First-principles data

- α-AlF3(01-12), six-coordinated site, reaction Al* + 3 F* + 2 H2(g) → Al vacancy + AlH2F(g) + 2 HF(g) at a top Al atom (originally bonded to 6 F), 1.92 nm^2 surface supercell: HSE06-D3(BJ)//r2SCAN+rVV10 (remark: r2SCAN+rVV10 missed its lab check on which materials etch) net reaction energy per atom removed 8.41 eV
- HCl* to Cl* + H* step over Al-terminated Al3Ta(110) pre-covered by C at 9.3 per nm², cell cross-section 1.4 nm^2: harmonic transition-state theory on rev-vdW-DF2 (remark: this method missed its lab check on clean surfaces' barriers; the surface itself rearranges; an adsorbed state may be short-lived; the layer has a lower arrangement that the search missed; the barrier may be far too high, as the path may not begin at the reactant's lowest pose; the layer rearranges into a higher form than its reference, and a lower one may exist; the search may have missed a lower arrangement of the layer; may include a further rebuilding of the surface) log10 of the forward rate coefficient in s⁻¹ at 200 °C 7.4, log10 of the forward rate coefficient in s⁻¹ at 300 °C 8.2, log10 of the forward rate coefficient in s⁻¹ at 400 °C 8.8
- reaction Ru(acac)2(CO)2* + O* → Ru(acac)(CO)2* + CH3C(O)2CHC(CH3)O* on Ru(10-11), acac: acetylacetonate: harmonic transition-state theory on r2SCAN+rVV10//rev-vdW-DF2 (remark: the same calculation in rev-vdW-DF2 missed its lab check on barriers; the saddle is only one stage's, and another may be higher; the barrier may be far too high, as the path may not begin at the reactant's lowest pose; DFT didn't follow the whole path) log10 of the forward rate constant in s⁻¹ at 200 °C, per site at unit coverages -10.3, log10 of the forward rate constant in s⁻¹ at 300 °C, per site at unit coverages -6.3, log10 of the forward rate constant in s⁻¹ at 400 °C, per site at unit coverages -3.5, log10 of the reverse rate coefficient in s⁻¹ per surface site at 300 °C, for unit coverages of the reacting species -7.2
- non-crystalline In–Ga–Zn oxide with [In]:[Ga]:[Zn] = 3:1:1, O atom (bonded to 3 In and 1 Zn; 3.37 Å from the defect) at interstitial H (charge +1; as a hydroxyl; nearest metals In at 2.5 Å, Ga at 2.6 Å, In at 2.7 Å, In at 2.7 Å and In at 2.7 Å): r2SCAN (remark: not checked against measurements; a learned potential made the glass; without the cell's charged background, about 0.2 eV higher per unit of positive charge; with the core hole its sign may differ) initial-state O 1s core-level shift (CLS) from the mean O binding energy in the defect-free film 0.15 eV, initial-state O 1s core-level binding energy shift relative to the same atom in the defect-free structure 0.26 eV
- α-cristobalite SiO2(101) slab bearing 4.9 single silanols (≡Si-OH) per square nanometer of surface, band of the rock of CH3 bonded to Hf (the lower in wavenumber of 2 such; one mode per cell) at the reacting site after the step O-H* + HfCp2Me2 → O-Hf(C5H5)2Me* + CH4, supercell cross-section 1.6 nm²: PBEsol (remark: such values missed their lab check in r2SCAN+rVV10; the product may have lower forms; less sure, as it couples to atoms that were held) harmonic vibrational frequency 573 cm⁻¹
- a 6-atom Zn cluster on monolayer 1T-HfS2, unreacted with the surface: rev-vdW-DF2 (remark: the same calculation in r2SCAN+rVV10 missed its lab check; a larger cell may hold a lower, longer shape) ΔE(upright or heaped − flat-lying) 0.46 eV
- zinc-blende CSi, O substituting for C, defect charge of +2: r2SCAN + T-matrix (remark: not checked against measurements; the defect's scattering is probably a little low; a charged defect's resonance can depend on the cell's size) lowest-lying phonon scattering resonance frequency, phase-shift derived, sharp or broad 6.2 THz
- non-crystalline In-Ga oxide of metal composition In:Ga = 1:2, O atom (neighbours Ga at 1.86 Å (which has 4 O), Ga at 2.12 Å (5 O), In at 2.18 Å (6 O), In at 2.20 Å (6 O)), non-defective cell, melt-quench realization 1, spectrum broadened by 1 eV, photon energies calibrated using the experimental ZnO peak: LAK with a full core hole on r2SCAN geometries (remark: not checked against measurements; a learned potential made the glass) maximum cross-section σ_max of the 1st of 3 O K-edge absorption peaks 1.41 Mb, σ_peak (O K-edge, 2nd of 3 peaks) 0.66 Mb, oxygen K-edge X-ray absorption cross section at peak 3 of 3 0.50 Mb
- HfO4Si (space group I41/amd), complex of P substituting for Si and B substituting for Si, lowest-energy configuration for each charge state: DD-r2SCAN (remark: the pair may not be bound; not checked against measurements) relaxation volume of the defect with charge -2, electron chemical potential at the VBM -1.0 Å³, Ω_rel for q = -2 with EF at the conduction-band minimum -8.8 Å³, rate of change of the formation energy with equibiaxial tensile strain in (001), charge -2, Fermi level at the top of the valence band 58 meV/%, dE_f/dε for uniaxial stress ∥ [100] (ε > 0 in tension, q = -2, EF = E_VBM, min. over orientations) 23 meV/%, upper limit over orientations of the formation energy vs. tensile strain slope, uniaxial stress along [100], charge -2, Fermi energy at the valence band edge 32 meV/%
- Ga2O3 in the amorphous state, Ga atom (bonded to 4 O; 3.31 Å from the defect) at an O vacancy with one H 3.0 Å away (charge -1; as H on metal; the missing O was bonded to 3 Ga; the metals nearest to the vacant site are Ga at 1.0 Å, Ga at 1.8 Å, Ga at 2.5 Å, Ga at 3.0 Å and Ga at 3.2 Å): HSE06 on r2SCAN geometries (remark: such values missed their lab check; a learned potential made the glass; metals trap two of the electrons; includes a lasting rearrangement of the glass) NQCC C_Q for Ga-71 12.2 MHz
- BN (space group F-43m), complex of a H interstitial and a vacancy on the B sublattice, charge -1, C1 but nearly C3v symmetry, local vibrational mode: the highest of 2, mainly a stretch of N-H: PBEsol at r2SCAN's lattice harmonic frequency 2838 cm⁻¹
- SiH2Cl2 adsorbed on Ni/Si-terminated NiSi(111) precovered with 1.9 Me-amd per nm², 1.54 nm² cell, Me-amd: N,N'-dimethylacetamidinate: optB88-vdW//rev-vdW-DF2 (remark: the same calculation in rev-vdW-DF2 missed its lab check on clean surfaces; an adsorbed state may be short-lived; the search may have missed a lower arrangement of the layer; the clean surface's cell may differ in width) weakening of adsorption relative to the clean surface (positive if weaker) -0.23 eV